| Compound | Space group | Functional | Remark | Hole eff. mass (directional harmonic avg.) [m_e] |
|---|---|---|---|---|
| LiScTe2 | R-3m | GGA-PBEsol | doubtful: the gap is so narrow that the bands may be inverted | 0.258 |